Calculated properties

Compound	Symmetry	Case	Method	Remark	Result
MoNbTi2O8	C2/m	at 4 GPa	DFT (PBEsol)	-	magnetization M 0.13 Bohr magnetons per atom
ordered K0.5Li0.5NbS3	R32	-	vdW-DF-C09	-	calculated band-gap energy 0.00 eV
In2AlSb2As	P3m1	-	DFT (r2SCAN)	without LO-TO splitting	highest phonon wavenumber at q = 0 (without LO–TO splitting) 349 cm^-1
CdSiN2	R3m	in the ZnSiN2 lattice	PBEsol+D3(BJ)	-	calculated band-gap energy 0.27 eV